DFT results

| Compound | Space group | Theory | Average volume per atom [Å3/atom] |
|---|---|---|---|
| NaSbN2 | I-42d, no. 122 | r2SCAN meta-GGA | 15.4 |
| Al3Nb2Zr2 | P6/mmm, no. 191 | r2SCAN meta-GGA | 18.1 |
| LiNa5B6O12 | C2, no. 5 | r2SCAN meta-GGA | 8.2 |
| Al2Ba2Te5 | Pbca, no. 61 | r2SCAN meta-GGA | 36.3 |